| compound | theory | remark | thermochemical threshold energy at 0 K [eV] |
|---|---|---|---|
| the gas-phase dissociative ionization e⁻ + Si(GeH3)(OMe)3 → Si(GeH3)(OMe)2⁺ + OCH3 + 2 e⁻ | r²SCAN-D4//ωB97X-D3(BJ) | not checked against measurements | 10.82 |